Calculated properties

At the HSE06 hybrid DFT level, the B_Si–Ga_Si complex in 4H-SiC (4H polytype, charge -1, spin 1/2, on the hexagonal site of Si and the hexagonal site of Si, about C1 symmetry, nucleus: Si with 4 C at 1.88 to 1.90 Å, 1.89 Å from the atom with the most spin) (remark: the isotropic part lacks core polarization) shows a ²⁹Si HFC Axx (principal value of smallest magnitude) of 20.4 MHz, a ²⁹Si principal hyperfine coupling constant (intermediate in magnitude) of 20.7 MHz and a ²⁹Si A-tensor eigenvalue of greatest magnitude of 21.9 MHz.